Calculations on MgCdCa2O4 (#156) with HSE06@PBE yield a calculated band-gap energy of 2.53 eV.